Q: What does VASP (PBE) give for (111)-oriented silicon with 66.7% F and 33.3% Cl surface coverage at −1.5% strain?
A: The grafting energy is -0.757 eV per site, the ionisation potential is 6.19 eV and the electron affinity is 5.75 eV.